{"formula": "one Pb atom on free-standing monolayer 1H-MoTe2 with one Mo vacancy", "case": "where it lands", "xc": "r2SCAN+rVV10", "net atomic charge of Pb from Bader analysis [e]": 0.58, "Hirshfeld magnetic moment of Pb [Bohr magnetons]": 0.01, "total spin moment M_tot [Bohr magnetons]": 0.0, "shortest Pb-Te distance [Å]": 2.91}